Simulation summary

1. CrN2 in P-6m2, neutral Cr vacancy, 36-atom cell, N-rich: hybrid DFT (HSE06) (remark: doubtful: it includes the strain energy of another functional's geometry) E_form 7.1 eV
2. Zr₃Ti₃GaSb₂ in No. 189: AM05 (remark: doubtful: it includes the strain energy of another functional's geometry) formation energy per atom -0.7 eV per atom